Computed values

Within r²SCAN, Ca$_{2}$CuGa$_{3}$ in No. 25 is found to have an interband ε2 (3 eV) of 8.5 and an interband ε2 (5 eV) of 5.6. Within r²SCAN, Au$_{3}$C$_{6}$KN$_{6}$Ni in No. 149 is found to have an effective density of valence states at 300 K of 3.7e+19 per cm³, a distance to the next valence band of its spin of 0.00 eV and a distance to the valence top of the other spin of 0.15 eV. Within r²SCAN, BaMg$_{6}$Sr$_{5}$ in No. 65 is found to have an electrons per atom (filled shells, Ba 5p) of 6.0 and a band centre from the Fermi level (filled shells, Ba 5p) of -14.06 eV. Sr6Nb2O11 in P1 was studied in r²SCAN, where its mean Bader charge (Sr) equals 1.60 e, its mean Bader charge (Nb) equals 2.77 e and its mean Bader charge (O) equals -1.38 e.